Simulation summary

DFT (r2SCAN) gives Ca₆Al₂Sb in Immm a reflectance at 450 nm of 50 %, a reflectance at 550 nm of 47 %, a reflectance at 633 nm of 46 % and a reflectance at 650 nm of 47 %.

DFT (r2SCAN) predicts that MgCu₅ in C2/m has a reflectance at 450 nm of 50 %, a reflectance at 550 nm of 67 %, a reflectance at 633 nm of 84 % and a reflectance at 650 nm of 87 %.

DFT (r2SCAN) gives Sc2ZrNiAg2Al3 in Amm2 a reflectance at 450 nm of 50 %, a reflectance at 550 nm of 50 %, a reflectance at 633 nm of 53 % and a reflectance at 650 nm of 55 %.

DFT (r2SCAN) predicts that Ru₂HfSb in P4/mmm has a reflectance at 450 nm of 50 %, a reflectance at 550 nm of 49 %, a reflectance at 633 nm of 48 % and a reflectance at 650 nm of 47 %.

DFT (r2SCAN) predicts that Ag₄Ga in Fdd2 has a reflectance at 450 nm of 71 %, a reflectance at 550 nm of 77 %, a reflectance at 633 nm of 76 % and a reflectance at 650 nm of 76 %.

DFT (r2SCAN) predicts that TiNb2Rh in P4mm has a reflectance at 450 nm of 52 %, a reflectance at 550 nm of 60 %, a reflectance at 633 nm of 65 % and a reflectance at 650 nm of 66 %.

DFT (r2SCAN) gives AgAu₂ in Immm a reflectance at 450 nm of 40 %, a reflectance at 550 nm of 82 %, a reflectance at 633 nm of 92 % and a reflectance at 650 nm of 92 %.

DFT (r2SCAN) predicts that Sr₂MgAu₄Zn₃ in P-4m2 has a reflectance at 450 nm of 70 %, a reflectance at 550 nm of 75 %, a reflectance at 633 nm of 71 % and a reflectance at 650 nm of 72 %.